{"formula": "HfMo2O8", "sg": "P213", "xc": "hybrid DFT (HSE06)", "calculated band gap [eV]": 5.0}
{"formula": "gadolinium beryllium germanide (GdBeGe)", "sg": "P63/mmc, hexagonal", "case": "(10-12) surface", "xc": "DFT (r2SCAN)", "surface energy [J/m²]": 1.4}